Simulation summary

Crystal & System & Theory & Distance between the manganese solute and its closest copper neighbor [Å] & Bader charge on the Mn solute atom [e] & Hirshfeld magnetic moment on the Mn solute atom [μB] & Voronoi volume of the Mn solute [Å^3] \\
\hline
Mn solute at a Σ7 (111) twist boundary in fcc Cu & most stable site, one solute atom per 1.16 nm² & r2SCAN & 2.39 & 0.73 & 3.96 & 12.6 \\